Simulation summary

amorphous InGaZnO4, Ga atom (neighbours O at 1.82, 1.84, 1.85 and 1.90 Å; nearest metal Ga at 3.01 Å; 3.55 Å from the defect) at interstitial H (charge +1; as a hydroxyl; nearest metals Ga at 2.4 Å, In at 2.6 Å, Ga at 2.8 Å, Ga at 2.9 Å and Zn at 3.0 Å)
functional: r²SCAN
remark: not checked against measurements; a learned potential made the glass; includes a lasting rearrangement of the glass; without the cell's charged background, about 0.2 eV higher per unit of positive charge; with the core hole its sign may differ
initial-state ΔBE(Ga 1s) vs. the Ga mean in the defect-free film: 0.29 eV
initial-state ΔBE(Ga 1s) vs. the same atom without the defect: 0.62 eV